{"compound": "H_i defect in amorphous In-Ga-Zn oxide, cation ratio In:Ga:Zn = 3:1:1", "method": "HSE06 + transition-state theory with r2SCAN prefactors", "remark": "a learned potential made the glass; the activation energy is too high, to judge by measurements", "standard deviation over samples of the activation energy of the defect's diffusivity (charge +1, 100 to 400 °C) [eV]": 0.13}
{"compound": "interstitial hydrogen in low-density amorphous InGaZnO4 (5.24 g/cm³)", "method": "DD-PBE0 + transition-state theory with r2SCAN prefactors", "remark": "a learned potential made the glass; the activation energy is too high, to judge by measurements", "standard deviation over samples of the activation energy of the defect's diffusivity (charge +1, 100 to 400 °C) [eV]": 0.17}
{"compound": "interstitial H in amorphous In-Ga-Zn oxide (In:Ga:Zn = 2:2:1)", "method": "HSE06 (relaxed in HSE06) + transition-state theory with r2SCAN prefactors", "remark": "a learned potential made the glass; the activation energy is too high, to judge by measurements", "standard deviation over samples of the activation energy of the defect's diffusivity (charge +1, 100 to 400 °C) [eV]": 0.07}
{"compound": "V_O in a-In-Ga-Zn-O (In:Ga:Zn = 1:2:1)", "method": "HISS + transition-state theory with r2SCAN prefactors", "remark": "a learned potential made the glass; not checked against measurements", "standard deviation over samples of the activation energy of the defect's diffusivity (charge +2, 100 to 400 °C) [eV]": 0.26}